First-principles data

Sn₃Si₂ (R3̄m, rhombohedral), (0001) biaxial strain, ε = -1% by r²SCAN → volume 28 Å³/atom
Sr₂ZrIrO₆ (C2/m, monoclinic), at 4 GPa by HSE → volume 13 Å³/atom
Hf₂Ti₂MoIr₃ (I4̄m2, tetragonal), (001) biaxial strain, ε = -0.5% by GGA-PBEsol → volume 16 Å³/atom
Be2SnGePAs3 (P1), at 0.5 GPa by PET-OMAD-S (machine-learned potential) → volume 20 Å³/atom
Ba3Sr2ZnO6 (C2) by GGA-PBEsol → volume 18 Å³/atom
MgCN₂ (R3̄m, rhombohedral), uniaxial [0001] strain of -2% by r²SCAN+rVV10 → volume 11 Å³/atom
Ni2Ti3Cu3Al2 (Pm) by EAM (force field) → volume 14 Å³/atom
CuAu-ordered Ga₂PAs (P4̄m2, tetragonal) by PBEsol+D3(BJ) → volume 21 Å³/atom